Computed values

SnRh5 (space group No. 65) / PET-OMAD-S (machine-learned potential) / enthalpy of formation: -0.18 eV atom⁻¹
CeSH (space group P63/mmc) / PBEsol+SOC / magnetization M: 0.30 μB per atom
ZnCuAgSiSe4 (space group No. 82), +1% biaxial strain in the (100) plane, other dimensions held / PET-MAD-S 1.6 (machine-learned potential) / frequency of the lowest Γ-point optical mode (negative values denote imaginary frequencies): 48.60 cm^-1
stannite-type CdCu2GeTe4 / GW (G0W0 from r2SCAN) / computed Eg (direct): 0.358 eV